An interstitial iron atom (Feᵢ) in quartz (silicon(IV) oxide) (P3₂21) (charge +1, spin 3/2, about C2 symmetry, nucleus: Si with 4 O at 1.59 to 1.65 Å, 2.73 Å from the atom with the most spin) was studied in r2SCAN on HSE06 geometries (remark: the isotropic part lacks core polarization), where its isotropic hyperfine constant a(²⁹Si) equals 2.15 MHz and its axial component b of the ²⁹Si hyperfine tensor (A∥ = a + 2b) equals -0.73 MHz.
Within PBEsol ΔSCF on r2SCAN+rVV10 geometries, a surface Al atom (bonded to 5 O, and to O of the adsorbate; 1.9 Å below the adsorbate-free surface's top heavy atom) beside intact adsorbed HCOOH on non-crystalline Al₂O₃ carrying 7.2 OH per nm² of surface (adsorbate coverage of 0.90 per nm²) (remark: one small patch, and a learned potential made the glass; the surface is metastable, as it has a lower form; at best metastable, as a reacted form is lower) is found to have an Al 2p3/2 BE shift from the substrate signal of 0.87 eV.
Within rev-vdW-DF2//r2SCAN+rVV10, the reaction NH2* + HCOOH → O2CH* + NH3 (surface group's replacement) on β-Si₃N₄(10-10) bearing 4.5 NH₂ groups and 4.5 NH groups per nm² (1.32 nm² slab cell) (remark: not checked against measurements; a barrierless path may exist) is found to have a surface reaction barrier from the adsorbed reactant, E_act of 0.95 eV, an ETS − E(separated reactants) of 0.08 eV and a backward barrier from the adsorbed products of 0.94 eV.
Within rev-vdW-DF2//r2SCAN+rVV10, the reaction CoCp(CO)2 → C7H4CoO2* + H* (by C-H scission; CoCp(CO)2 = dicarbonyl(cyclopentadienyl)cobalt) on bare Ru(0001) (1.01 nm² cell) (remark: not checked against measurements) is found to have an adsorbed-product state energy with respect to the isolated reactants of -3.26 eV.